[r2SCAN] Mg2Au4AlSn (space group R-3m): unscreened Drude plasma energy = 6.62 eV, minimum unscreened plasma energy over polarizations = 6.54 eV, energy of the lowest-lying plasmon = 11.96 eV, Q_LSP (−ε′/ε″) at 633 nm = 1.2, solar absorptance αs (opaque) = 21 %, luminous transmittance T_lum for a 10 nm thin film = 17 %
[r2SCAN] Y₃NiIn₅ intermetallic (space group No. 189): unscreened Drude plasma energy = 2.57 eV, minimum unscreened plasma energy over polarizations = 2.04 eV, energy of the lowest-lying plasmon = 12.61 eV, solar absorptance αs (opaque) = 46 %, luminous transmittance T_lum for a 10 nm thin film = 25 %, spectral width of the indefinite-permittivity range = 0.00 eV
[r2SCAN] Sr₄LaIn₅ intermetallic (space group No. 123): unscreened Drude plasma energy = 4.49 eV, minimum unscreened plasma energy over polarizations = 3.84 eV, energy of the lowest-lying plasmon = 10.12 eV, Q_LSP (−ε′/ε″) at 633 nm = 0.60, solar absorptance αs (opaque) = 36 %, luminous transmittance T_lum for a 10 nm thin film = 33 %
[r2SCAN] Cu₅ZnAl₂ intermetallic (space group No. 123): unscreened Drude plasma energy = 8.71 eV, minimum unscreened plasma energy over polarizations = 8.65 eV, energy of the lowest-lying plasmon = 2.08 eV, above-plasmon transparency window width = 0.00 eV, Q_LSP (−ε′/ε″) at 633 nm = 1.8, solar absorptance αs (opaque) = 24 %
[r2SCAN] Mg₂Pt₃Cu₂ intermetallic (space group No. 65): unscreened Drude plasma energy = 5.70 eV, minimum unscreened plasma energy over polarizations = 5.09 eV, Q_LSP (−ε′/ε″) at 633 nm = 0.22, solar absorptance αs (opaque) = 35 %, luminous transmittance T_lum for a 10 nm thin film = 25 %, spectral width of the indefinite-permittivity range = 0.00 eV
[r2SCAN] Ta₄CTe₅ (space group No. 12): unscreened Drude plasma energy = 2.11 eV, minimum unscreened plasma energy over polarizations = 1.60 eV, energy of the lowest-lying plasmon = 19.21 eV, solar absorptance αs (opaque) = 56 %, luminous transmittance T_lum for a 10 nm thin film = 34 %, spectral width of the indefinite-permittivity range = 0.00 eV
[r2SCAN] Ca₃Ag₃Au₂ intermetallic (space group No. 189): unscreened Drude plasma energy = 4.64 eV, minimum unscreened plasma energy over polarizations = 4.39 eV, energy of the lowest-lying plasmon = 9.00 eV, Q_LSP (−ε′/ε″) at 633 nm = 1.2, solar absorptance αs (opaque) = 31 %, luminous transmittance T_lum for a 10 nm thin film = 44 %
[r2SCAN] Y₃RhIn₅ intermetallic (space group No. 189): unscreened Drude plasma energy = 3.07 eV, minimum unscreened plasma energy over polarizations = 2.82 eV, energy of the lowest-lying plasmon = 12.57 eV, solar absorptance αs (opaque) = 48 %, luminous transmittance T_lum for a 10 nm thin film = 24 %, spectral width of the indefinite-permittivity range = 0.00 eV